DFT results

Gd5Ru2 in C2/c, (110) surface, ending in Gd over Ru by r2SCAN => moment within spheres of topmost atoms (Gd) 7.13 μB, moment within spheres of topmost atoms (Ru) 0.41 μB
orthorhombic vanadium chromium carbide VCr2C2(130) slab in No. 63, V-terminated, with C beneath by r2SCAN => moment within spheres of topmost atoms (Cr) 2.40 μB
monoclinic yttrium magnesium manganese oxide Y2MgMnO6(111) slab in No. 12, O-terminated, with O and O beneath by r²SCAN+U => moment within spheres of topmost atoms (Mn) 2.47 μB
ilmenite NiTiO3(10-14) slab, O-terminated, with 2 O beneath by r²SCAN+U => moment within spheres of topmost atoms (Ni) 1.65 μB
rhombohedral Ni-Pt compound NiPt(01-12) slab in No. 166, NiPt-terminated, with NiPt beneath by r2SCAN => moment within spheres of topmost atoms (Ni) 1.08 μB
Ca2MoO4 in Pbca, (100) surface, ending in O over O and Ca2Mo by r²SCAN+U => moment within spheres of topmost atoms (Mo) 0.88 μB
cubic cobalt iron silicide Co2FeSi(111) slab in No. 225, terminated by half a plane of Fe, with Co beneath by r2SCAN => moment within spheres of topmost atoms (Fe) 3.08 μB, moment within spheres of topmost atoms (Co) 1.42 μB
Ag2PdIrF8 in P-1, (010) surface, ending in Ag over F by r2SCAN => moment within spheres of topmost atoms (Ir) 0.46 μB
triclinic FeC6H2O4N2·2H2O(010) slab in No. 2, H-terminated, with O, H and O beneath by r²SCAN+rVV10 => moment within spheres of topmost atoms (Fe) 3.60 μB
monoclinic Li2Cu2TeO6(110) slab in No. 12, O-terminated, with Cu beneath by r2SCAN => moment within spheres of topmost atoms (Cu) 0.58 μB
beta-AgCuPO4(001) slab, Ag-terminated, with O beneath by r2SCAN => moment within spheres of topmost atoms (Cu) 0.68 μB
monoclinic C2H8Cl2CuN4(100) slab in No. 15, H-terminated, with H, C, H, H and H beneath by r²SCAN+rVV10 => moment within spheres of topmost atoms (Cu) 0.56 μB